r²SCAN+rVV10 gives Th3P4-type Th3As4 a 11 component of the elastic stiffness tensor in Voigt notation of 187 GPa, a 12 component of the elastic stiffness tensor in Voigt notation of 63.5 GPa and a 44 component of the elastic stiffness tensor in Voigt notation of 54.8 GPa.